First-principles data

## the reaction Ti(NH2)(HI)I2* → Ti(NH2)I2* + HI* on N/Ti-terminated TiN(100)
rev-vdW-DF2 results
remark: the path may not begin at the reactant's pose
Ti-I distance in the transition state (breaking bond): 3.46 Å
magnitude of the transition state's imaginary frequency (rigid slab): 9 cm-1
net Bader charge on the adsorbate in the transition state: -0.31 e
zero-point correction to the forward barrier: -0.01 eV